Simulation summary

## (101)-oriented alpha-cristobalite SiO₂ with 4.9 Q3 Si-OH surface sites per nm², band of the Si-O stretch of O bonded to Hf and Si (one mode per cell) at the reacting site after the step O-H* + HfCp2Me2 → O-Hf(C5H5)2Me* + CH4, slab model with a cell area of 1.6 nm²
PBEsol results
remark: not checked against measurements; the product may have lower forms
per-cell infrared absorption intensity for light polarized normal to the surface: 320 km/mol